1. one Mn atom on a substrate-free 1T-SnS2 single layer with an isolated S vacancy in the upper atomic plane of S, at its most stable site: r2SCAN+rVV10 (remark: a lower state that displaces an atom of the sheet isn't counted) signed height from the midplane of the layer, positive above -0.98 Å, Bader partial charge of manganese 0.85 e, m_Hirshfeld(Mn) 2.96 Bohr magnetons, N↑ − N↓ 3 Bohr magnetons, r_min(Mn–Sn) 2.55 Å
2. Y adatom on a free-standing 1H-MoTe2 monolayer containing a single top-layer Te vacancy, where the adatom comes to rest after approaching the upper face: r2SCAN+rVV10 (remark: this method missed its lab check) signed height from the midplane of the layer, positive above 2.19 Å
3. one F atom on free-standing monolayer h-BN with a 21.8° tilt grain boundary of pentagons and heptagons containing B–B bonds, landing site on approach from the lower side, the relaxed defect's two faces being inequivalent (one labelled upper): r2SCAN+rVV10 z coordinate above the sheet's mid-plane -1.80 Å, AIM atomic charge q(F) -0.83 e, local magnetic moment of F (PAW sphere) 0.07 Bohr magnetons, distance from the guest F to the nearest B atom in the sheet 1.40 Å, maximum atomic displacement Δr_max within the membrane 1.29 Å, total m_spin 1 Bohr magnetons
4. Mg adatom on freestanding 1T-PtSe2 (monolayer) with an isolated Pt vacancy, as-landed position, atom supplied from below: r2SCAN+rVV10 (remark: this method missed its lab check) signed height from the midplane of the layer, positive above -1.31 Å
5. Pb adatom on freestanding 1T-PtSe2 (monolayer) with an isolated Pt vacancy, where the adatom comes to rest after approaching the upper face: r2SCAN+rVV10 (remark: this method missed its lab check; the atom pulls one of the sheet's from its place) signed height from the midplane of the layer, positive above 3.12 Å
6. single Hf atom on freestanding 1H-WSe2 monolayer with two adjacent Se vacancies in the top Se layer, transition state for permeation through the layer: r2SCAN+rVV10 signed height from the midplane of the layer, positive above -2.48 Å, Bader partial charge of hafnium 1.41 e, m_Hirshfeld(Hf) 0.00 Bohr magnetons, N↑ − N↓ 0.0 Bohr magnetons, r_min(Hf–Se) 2.40 Å, r_min(Hf–W) 2.69 Å
7. single Re atom on unsupported 1H-phase WS2 monolayer with one substitutional O at an upper-face S site, as-landed position, atom supplied from below: r2SCAN+rVV10 (remark: this method missed its lab check) signed height from the midplane of the layer, positive above -2.82 Å
8. Re adatom on a free-standing 1H-WSe2 monolayer containing a single top-layer Se vacancy, where the adatom comes to rest after approaching the upper face: r2SCAN+rVV10 (remark: this method missed its lab check) signed height from the midplane of the layer, positive above 1.78 Å
9. single Ga atom on unsupported 1H-phase MoSe2 monolayer with one substitutional O at an upper-face Se site, as-landed position, atom supplied from below: r2SCAN+rVV10 (remark: this method missed its lab check) signed height from the midplane of the layer, positive above -3.57 Å
10. single Li atom on free-standing 1L 1H-MoS2 with one S vacancy in the upper face at ε = +6% (biaxial tension), transition state for permeation through the layer: r2SCAN+rVV10 signed height from the midplane of the layer, positive above 0.00 Å, Bader partial charge of lithium 0.84 e, m_Hirshfeld(Li) 0.00 Bohr magnetons, N↑ − N↓ 1 Bohr magnetons, r_min(Li–S) 2.08 Å, r_min(Li–Mo) 2.37 Å
11. one S atom on free-standing monolayer 1H-MoS2 with O in place of one S of the upper face, at the transition state for passing through: r2SCAN+rVV10 (remark: bonds of the sheet break open; the guest pulls one of the sheet's atoms from its place; changing places with one of the sheet's atoms may be far easier) z coordinate above the sheet's mid-plane -0.06 Å, AIM atomic charge q(S) -0.47 e, local magnetic moment of S (PAW sphere) 0.00 Bohr magnetons, shortest distance from the guest S to the sheet's S 2.13 Å, distance from the guest S to the nearest Mo atom in the sheet 2.23 Å, maximum atomic displacement Δr_max within the membrane 0.87 Å
12. one Ne atom on free-standing monolayer 1H-MoSe2 with one Se vacancy in the upper face, in its well within the opening: r2SCAN+rVV10 (remark: new bonds form within the sheet) z coordinate above the sheet's mid-plane 2.63 Å, lateral distance d_lat to the centre of the defect 0.28 Å, AIM atomic charge q(Ne) -0.02 e, distance from the guest Ne to the nearest Se atom in the sheet 3.54 Å, distance from the guest Ne to the nearest Mo atom in the sheet 3.92 Å, mean in-plane displacement of the closest Se atoms away from the guest (opening widening) 0.14 Å
13. single Sc atom on freestanding h-BN monolayer with a 21.8° tilt grain boundary of pentagon-heptagon (5-7) pairs containing N-N bonds, at its most stable site: r2SCAN+rVV10 signed height from the midplane of the layer, positive above 1.91 Å, Bader partial charge of scandium 1.32 e, m_Hirshfeld(Sc) 0.82 Bohr magnetons, N↑ − N↓ 1 Bohr magnetons, r_min(Sc–N) 1.96 Å
14. single Sc atom on unsupported 1H-phase MoTe2 monolayer with one substitutional O at an upper-face Te site, where the adatom comes to rest after approaching the upper face: r2SCAN+rVV10 (remark: this method missed its lab check) signed height from the midplane of the layer, positive above 2.52 Å
15. single Bi atom on unsupported 1H-phase WS2 monolayer with one substitutional O at an upper-face S site, as-landed position, atom supplied from below: r2SCAN+rVV10 (remark: this method missed its lab check) signed height from the midplane of the layer, positive above -4.74 Å
16. one Re atom on free-standing monolayer 1T-PtS2 with one S vacancy in the upper face, where it lands from below: r2SCAN+rVV10 (remark: this method missed its lab check) signed height from the midplane of the layer, positive above -2.43 Å